First-principles data

PBEsol+DMFT run on Ti2WMoCo8 [P3m1, trigonal] finished: largest lasting magnetic moment of any d shell in the paramagnetic regime = 0.410 μ_B, maximum instantaneous local moment of a d shell = 1.792 μ_B, effective mass enhancement = 1.508
PBEsol+DMFT run on LaPdGa [P-6m2, hexagonal] finished: largest lasting magnetic moment of any d shell in the paramagnetic regime = 0.017 μ_B, maximum instantaneous local moment of a d shell = 0.739 μ_B, effective mass enhancement = 1.006
PBEsol+DMFT run on BaSrRhH5 [Imm2] finished: largest lasting magnetic moment of any d shell in the paramagnetic regime = 0.000 μ_B, maximum instantaneous local moment of a d shell = 1.018 μ_B
PBEsol+DMFT run on molybdenum(IV) selenide (MoSe2) [C2/m, monoclinic] finished: largest lasting magnetic moment of any d shell in the paramagnetic regime = 0.000 μ_B, maximum instantaneous local moment of a d shell = 1.734 μ_B, effective mass enhancement = 1.061
PBEsol+DMFT run on LiSc2Ni [P4/mmm, tetragonal] finished: largest lasting magnetic moment of any d shell in the paramagnetic regime = 0.067 μ_B, maximum instantaneous local moment of a d shell = 1.038 μ_B, effective mass enhancement = 1.071
PBEsol+DMFT run on Fe6NiGe [P4/mmm] finished: largest lasting magnetic moment of any d shell in the paramagnetic regime = 2.087 μ_B, maximum instantaneous local moment of a d shell = 2.455 μ_B
PBEsol+DMFT run on NbMoO5 [Pmma, orthorhombic] finished: largest lasting magnetic moment of any d shell in the paramagnetic regime = 0.212 μ_B, maximum instantaneous local moment of a d shell = 1.607 μ_B, effective mass enhancement = 1.188
PBEsol+DMFT run on Mn3Fe3Co2Ni2 [P4mm], -1.5% biaxial strain in the (001) plane finished: largest lasting magnetic moment of any d shell in the paramagnetic regime = 1.597 μ_B, maximum instantaneous local moment of a d shell = 2.364 μ_B, effective mass enhancement = 2.398
PBEsol+DMFT run on BiCrF6 [R-3] finished: largest lasting magnetic moment of any d shell in the paramagnetic regime = 2.939 μ_B, maximum instantaneous local moment of a d shell = 3.022 μ_B
PBEsol+DMFT run on Fe6Al2N [P4/mmm] finished: largest lasting magnetic moment of any d shell in the paramagnetic regime = 1.592 μ_B, maximum instantaneous local moment of a d shell = 2.217 μ_B, effective mass enhancement = 3.163
PBEsol+DMFT run on MnP-type nickel monogermanide, under +3.6% shear between [100] and [001] finished: largest lasting magnetic moment of any d shell in the paramagnetic regime = 0.037 μ_B, maximum instantaneous local moment of a d shell = 0.986 μ_B, effective mass enhancement = 1.157
PBEsol+DMFT run on V3MoAl2C2 [P3m1, trigonal] finished: largest lasting magnetic moment of any d shell in the paramagnetic regime = 0.153 μ_B, maximum instantaneous local moment of a d shell = 1.797 μ_B, effective mass enhancement = 1.190